Crystal, System, Functional, Remark, C_Q(⁷¹Ga) [MHz]
amorphous InGaZnO4 (cooled at 270 K/ps), "Ga atom (bonded to 6 O at 1.89 to 2.16 Å), defect-free, quenched sample 8", r2SCAN with semicore states, such values missed their lab check; a learned potential made the glass, -7.6